Computed values

Calculations on orthorhombic tantalum niobium nitride Ta5Nb3N8 (space group Amm2) with HSE yield a formation energy of -1.2 eV per atom.